DFT results

With GGA-PBEsol, we obtain for Ge(Bi) (site 1 of 2) in tetragonal ordered K0.5Na0.5MgBi [P4mm, #99] (1 in 8) a substitution energy E_sub of 1.10 eV. Calculations on Sb(Pb) (9-fold site) in hexagonal Th5Pb4 [P6_3/mcm, #193] (1 in 16) with GGA-PBEsol yield a substitution energy E_sub of -1.19 eV. Calculations on Bi(Te) in tetragonal Cu2CdGeTe4 [I-42m, #121] (1 in 16) with r2SCAN meta-GGA yield a substitution energy E_sub of 1.16 eV. With r2SCAN meta-GGA, we obtain for Te(Sb) in rhombohedral In5NAs3Sb [R3m, #160] (1 in 4) a substitution energy E_sub of -0.56 eV.